alpha-GaPO4 | DFT (PBE) | density 3.370 g/cm³ | mean distance to the nearest neighbour 1.599 Å | lattice constant a 4.999 Å | lattice constant c 11.25 Å | shortest distance from Ga to another atom 1.842 Å [experiment: density = 3.567 g/cm³ (trigonal), a = 4.899, c = 11.034 Å (low-quartz)]
Ga4Al3P7 (space group R3m), R3m site ordering, fraction of unlike pairs = 43% | DFT (PBE) | density 3.279 g/cm³ | mean distance to the nearest neighbour 2.382 Å | lattice constant a 3.893 Å | lattice constant c 66.74 Å
hexagonal diamond Sn (space group P6_3/mmc) | DFT (PBE) | density 5.411 g/cm³ | mean distance to the nearest neighbour 2.867 Å | lattice constant a 4.678 Å | lattice constant c 7.688 Å | mean distance from the Sn site to its 4 nearest neighbours 2.871 Å [experiment: Sn (white tin, I41/amd): density = 7.3 g/cm³ (293 K)]
Nb6GaSn (space group Pm-3) | DFT (PBE) | density 8.533 g/cm³ | mean distance to the nearest neighbour 2.651 Å | lattice constant a 5.255 Å | mean distance from the Ga site to its 12 nearest neighbours 2.922 Å
MnFe4 (space group I4/mmm) | DFT (PBE) (remark: doubtful) | density 8.162 g/cm³ | mean distance to the nearest neighbour 2.446 Å | lattice constant a 2.446 Å | lattice constant c 18.93 Å | mean distance from the Fe site to its 12 nearest neighbours 2.538 Å
ordered InSb0.25P0.75 (space group P-43m), +4.5% equibiaxial strain in (001) | r2SCAN meta-GGA | density 4.827 g/cm³ | mean distance to the nearest neighbour 2.643 Å | shortest distance from In to its first shell of neighbours 2.620 Å | longest distance from In to its first shell of neighbours 2.789 Å | strain normal to the (001) plane -4.982 %
Cd2BiAsS6 (space group P-31c) | DFT (PBE) | density 4.525 g/cm³ | mean distance to the nearest neighbour 2.523 Å | lattice constant a 6.630 Å | lattice constant c 13.52 Å
ordered Si0.5Sn0.5 (space group R-3m) | DFT (PBE) | density 4.377 g/cm³ | mean distance to the nearest neighbour 2.494 Å | lattice constant a 4.290 Å | lattice constant c 20.96 Å | mean distance from the Sn site to its 4 nearest neighbours 2.689 Å